Computed values

DFT (PBEsol) run on Au₂Pd₅Zn₂ in C2/m finished: density of states within about 0.2 eV of the Fermi level = 0.455 states/eV per atom
PBEsol+DMFT run on WRh2Co in Ama2, (100) surface, 8.5 Å film finished: calculated band gap = 0.00 eV
GFN1-xTB (tight binding) run on In6PAs5 in Cm finished: shear modulus (Hill average) = 13.35 GPa, Young's modulus (Hill average) = 37.05 GPa, highest zone-centre vibration of the computed cell = 323.1 cm⁻¹, Poisson's ratio (Hill average) = 0.388, Vickers hardness (empirical estimate) = 2.016 GPa, longitudinal speed of sound in a polycrystal = 3.658 km/s
DFT-LDA run on Ni₂Si₂U in Fmmm, germanium-on-silicon substitution (GeSi), 1 in 12 finished: density of states within about 0.4 eV of the Fermi level = 1.578 states/eV per atom, spin polarisation near the Fermi level = 0.65 %, net spin moment of the cell = 0.192 μB, largest spin moment on one atom = 1.514 μB
DFT-LDA run on SrRuRhSi2 in I-4m2 finished: density of states within about 0.2 eV of the Fermi level = 0.431 states/eV per atom
Stillinger-Weber (force field) run on ordered Hg₀.₅Zn₀.₅S₀.₇₅Se₀.₂₅ in Cm finished: shear modulus (Hill average) = 26.16 GPa, Young's modulus (Hill average) = 69.99 GPa, Poisson's ratio (Hill average) = 0.337, longitudinal speed of sound in a polycrystal = 4.106 km/s, transverse speed of sound in a polycrystal = 2.034 km/s, elastic Debye temperature = 238.3 K
r2SCAN meta-GGA run on Co₂Rh₃Ru(112̄0) surface in P3m1, 7.9 Å film finished: surface energy = 2.54 J/m2
HSE06 hybrid DFT run on hexagonal InGaO3 in P63/mmc finished: calculated widest gap near the Fermi level = 3.316 eV, calculated gap between filled and empty levels = 3.316 eV; vs experiment: InGaO3 (β-Ga2O3 type, C2/m): band gap 3.3 eV (approximate)
HSE06 hybrid DFT run on ordered NbWS₀.₅Te₃.₅ in P3m1, antimony-on-sulfur substitution (SbS), 1 in 4 finished: density of states within about 0.4 eV of the Fermi level = 0.399 states/eV per atom
DFT (PBEsol) run on BaF₆Sn(001) surface in Fm3̄m, 4.5 Å film finished: calculated band gap = 5.50 eV
DFT (PBEsol) run on ordered LiSr₀.₅Ca₀.₅MgSiN₃ in C2 finished: longitudinal speed of sound in a polycrystal = 7.721 km/s, transverse speed of sound in a polycrystal = 4.549 km/s, elastic Debye temperature = 656.8 K
r2SCAN+rVV10 run on La2Au4AgGa3 in C222, In substituting for Au (site 2 of 3), 1 in 12 finished: substitution energy = 0.21 eV
HSE06 hybrid DFT run on Au2Ag7 in P-62m, (10-10) surface, 20.6 Å film (remark: doubtful) finished: work function = 4.43 eV
r2SCAN meta-GGA run on GeMnPt(112̄0) surface in P6̄m2, 8.5 Å film finished: surface energy = 1.29 J/m2
DFT (PBEsol) run on Ti2PdCu2Zn2 in R-3m finished: energy of formation = -0.24 eV/atom
HSE06 hybrid DFT run on C₄Ge₄PbSi₆Sn in Amm2 finished: density of states within about 0.4 eV of the Fermi level = 0.216 states/eV per atom